Compound & System & Theory & Result \\
\hline
[Bi(OH)₃] in water & trigonal-pyramidal coordination, total spin 0 & ωB97M-V/SMD//B3LYP-D4 with no outer waters & Bi charge in Knizia's intrinsic atomic orbital scheme 1.74 e; IAO group charge averaged over the hydroxide ligands -0.58 e; q$_{IAO}$(most positive H) 0.389 e \\
[Bi(C$_{4}$H$_{4}$O$_{6}$)(H$_{2}$O)$_{5}$]⁺ cation in water & distorted pentagonal bipyramidal, singlet, ligand bound by 1 alcohol O and 1 carboxyl O, protonated at alcohol O and carboxyl O; ligand, in any protonation state: L-tartrate & ωB97M-V/SMD//B3LYP-D4 with no outer waters & Bi charge in Knizia's intrinsic atomic orbital scheme 1.76 e; intrinsic atomic orbital charge on the L-tartrate ligand -1.25 e; IAO group charge averaged over the water ligands 0.10 e; q$_{IAO}$(most positive H) 0.437 e \\
[Bi(HO$_{2}$)$_{2}$(H$_{2}$O)$_{4}$]⁺ cation in water & roughly octahedral, singlet, ligand bound by 2 O, protonated at O ×2; ligand, in any protonation state: peroxide & ωB97M-V/SMD//B3LYP-D4 with no outer waters & Bi charge in Knizia's intrinsic atomic orbital scheme 1.76 e; average IAO charge per HO$_{2}$ ligand -0.60 e; IAO group charge averaged over the water ligands 0.11 e; q$_{IAO}$(most positive H) 0.435 e \\
[Bi(NH$_{3}$)$_{3}$(H$_{2}$O)$_{3}$]³⁺(aq) & roughly octahedral, singlet & ωB97M-V/SMD//B3LYP-D4 with no outer waters & Bi charge in Knizia's intrinsic atomic orbital scheme 1.74 e; mean IAO partial charge per coordinated ammonia molecule 0.31 e; IAO group charge averaged over the water ligands 0.11 e; q$_{IAO}$(most positive H) 0.433 e \\
[BiCl$_{4}$(H$_{2}$O)$_{2}$]− in water & S = 0 state in an octahedral environment & ωB97M-V/SMD//B3LYP-D4 with no outer waters & Bi charge in Knizia's intrinsic atomic orbital scheme 1.38 e; mean q$_{IAO}$ per Cl ligand -0.64 e; IAO group charge averaged over the water ligands 0.09 e; q$_{IAO}$(most positive H) 0.425 e \\